Computed values

Q: What does LAK on r²SCAN geometries give for an O atom (bonded to 3 In; 2.83 Å from the defect) at an O vacancy (charge 0; the missing O was bonded to 2 In and 1 Ga; nearest metals Ga at 1.7 Å, In at 1.9 Å, In at 2.7 Å, In at 3.5 Å and In at 3.6 Å) in amorphous InGaZnO4 (a-InGaZnO4) (remark: such values missed their lab check; a learned potential made the glass)?
A: The nuclear quadrupole coupling constant C_Q of ¹⁷O is 4.78 MHz.